Calculated properties

According to r²SCAN+rVV10, monoclinic (P21/c) ZrO2 with Eu on 6.25% of the cation sites and compensating vacancies on 1.56% of the O sites (stress-free, one quasi-random Zr30Eu2O63 cell) has a Bader charge of Eu (average) of 2.21 e, a Bader charge of Zr (average) of 2.68 e and a Bader charge of O (average) of -1.34 e.